First-principles data

crystal & system & method & remark & result \\
\hline
Si on Hf's site near the interface of monoclinic HfO2(001) on amorphous SiO2 & 0.4 Å from interface 2 on the m-HfO2 side, 7-fold O-coordinated site & TASK & one site in one model; involves a charge at which the stack's own anions bond to each other; the same calculation in HSE06 missed its lab check & transition level above valence band of monoclinic HfO2 (+2/0) 0.36 eV \\
hydroxylated monoclinic ZrO2(-111), with 4.5 bridging OH per nm² & reaction O-Zr(C5H5)(NMe2)2* + O3 → O-Zr(C5H5)(NMe2)(NMeCH2-OOOH)* (oxidant's insertion; following O-H* + ZrCp(NMe2)3 → O-Zr(C5H5)(NMe2)2* + HNMe2; the grafted Zr is bonded to two O of the surface), 1.33 nm² cell & transition-state theory on HSE06-D3(BJ)//r2SCAN+rVV10 & not checked against measurements; a barrierless path may exist; a lower path may exist; a spin crossing wasn't calculated; one determinant describes ozone poorly; other bonds change too & log10 of the rate of crossing the barrier in s⁻¹ (from the gas at 1 Torr, per free site, 200 °C) 1.2; log10 of the rate of crossing the barrier in s⁻¹ (from the gas at 1 Torr, per free site, 300 °C) 1.2; log10 of the rate of crossing the barrier in s⁻¹ (from the gas at 1 Torr, per free site, 400 °C) 1.3 \\
gaseous Ni(NH2NH)(dmap) & dmap: 1-dimethylamino-2-propoxide & ωB97M-V//ωB97X-V & - & ground-state spin multiplicity 1 \\
amorphous In-Zn mixed oxide with a molar In-to-Zn ratio of 1:2 & Zn atom (bonded to 4 O; 3.61 Å from the defect) at interstitial H (charge -1; as H on metal; nearest metals Zn at 1.7 Å, Zn at 1.8 Å, In at 2.9 Å, Zn at 3.0 Å and Zn at 3.2 Å) & HSE06 on r2SCAN geometries & such values missed their lab check; a learned potential made the glass; usually not the lowest form at this charge & quadrupole coupling C_Q of ⁶⁷Zn -15.6 MHz \\